Compound, System, Functional, Remark, Result
bare W(110) surface, "(cyclopentadienyl)tris(dimethylamido)zirconium adsorbed on a full inhibitor layer of (dimethylamino)trimethylsilane (bound by SiMe3(NMe2) → SiC5H14N* + ½ H2; 2.0 per nm²), less one molecule per cell,, 1.48 nm² cell", r2SCAN+rVV10, -, "shortest distance from the molecule's C to the surface's W 2.14 Å; vertical position of the precursor's Zr atom relative to the topmost non-hydrogen atom of the unperturbed layer, positive above -0.6 Å; Q_Bader(adsorbate) -1.26 e"
bare Cu(110), "reaction C4H9S* → C4H8 + SH* at a full inhibitor layer of butanethiol (bound by BuSH → C4H9S* + ½ H2; 5.6 per nm²), 1.08 nm² cell", optB88-vdW//r2SCAN+rVV10, r2SCAN+rVV10 missed its lab check on layers' densities and losses; other bonds change too, ΔE‡ 1.68 eV
amorphous HfO2 with 6.7 OH per nm², "reaction O-H* + HfI4 → O-HfI3* + HI at a full inhibitor layer of bis(dimethylamino)dimethylsilane (bound by SiMe2(NMe2)2 + H* → SiC4H12N* + C2H7N; 1.7 per nm²), less one molecule per cell,, 1.19 nm² cell, gas at 10 Pa", transition-state theory on r2SCAN+rVV10, "not checked against measurements; from a constrained structure, not a true saddle; one patch of a glass that a learned potential made; other bonds change too; the top may be a constrained point on the way into the layer; with estimated vibrations", log10 of the reverse rate constant in s⁻¹ at 250 °C 2.6
amorphous SiO2 with 4.1 OH per nm², "reaction [C8H17O3P]H* + Hf(NMe2)4 → [C8H17O3P]Hf(NMe2)3* + HNMe2 (Hf(NMe2)4 = tetrakis(dimethylamido)hafnium) at a full inhibitor layer of octylphosphonic acid (bound by OctPO3H2 + OH* → PC8H18O3* + H2O; 4.1 per nm²), less one molecule per cell,, 1.45 nm² cell", rev-vdW-DF2//r2SCAN+rVV10, not checked against measurements; one patch of a glass that a learned potential made; the reference layer relaxed to a lower form; the slab has a lower form, "reaction energy with the products still adsorbed, referenced to the separated reactants -1.12 eV"
bare Ru(0001) surface, "tetrakis(dimethylamido)hafnium adsorbed on a full inhibitor layer of 1,3-diisopropylimidazol-2-ylidene (bound by IiPr → C9H15N2* + ½ H2; 1.9 per nm²), less one molecule per cell,, 1.57 nm² cell, gas at 10 Pa", transition-state theory on optB88-vdW//r2SCAN+rVV10, not checked against measurements; it binds more strongly between the inhibitors; rates may be too high at low temperature; with estimated vibrations, "base-10 logarithm of the equilibrium fractional coverage of the intact adsorbate at 250 °C, without reactions -3.4"
TiN(100) (clean surface), "tricarbonyl(trimethylenemethane)ruthenium adsorbed on a full inhibitor layer of octylphosphonic acid (bound by OctPO3H2 → PC8H18O3* + ½ H2; 5.0 per nm²), less one molecule per cell,, 1.78 nm² cell", r2SCAN+rVV10, not checked against measurements; its electronic state is in doubt, "adsorption energy for molecular (undissociated) adsorption, negative if favorable -0.55 eV"
amorphous Al2O3 at 7.2 OH·nm⁻² bearing the O-Ru(EtCp)* species left when Ru(EtCp)(dmpd) reacts with O-H* and loses its dmpd ligand as Hdmpd, "reaction Ru(EtCp)* + H2 → RuH* + EtCpH, 1.11 nm² cell", r2SCAN+rVV10, not checked against measurements; one patch of a glass that a learned potential made; the reference surface relaxed to a lower form; the slab has a lower form, "E(separated products) − E(separated reactants) 3.65 eV; ΔE_rxn (separated reactants → separated products, surface annealed) 3.34 eV"
bare Mo(110) surface, "reaction MoF6 → MoF4* + F* + F* at a full inhibitor layer of ethanol (bound by EtOH → C2H5O* + ½ H2; 5.9 per nm²), 1.54 nm² cell, gas at 10 Pa", transition-state theory on optB88-vdW//r2SCAN+rVV10, "not checked against measurements; an upper limit; the adsorbed precursor is ionized, so this holds only at about one per cell; the inhibitors move aside, over an unknown barrier; with estimated vibrations", "log10 of the site-normalized net reaction rate in s⁻¹ at 250 °C, with competing channels neglected 4.2; log10 of the site-normalized net reaction rate in s⁻¹ at 400 °C, with competing channels neglected 4.1; log10 of the site-normalized net reaction rate in s⁻¹ at 550 °C, with competing channels neglected 4.1"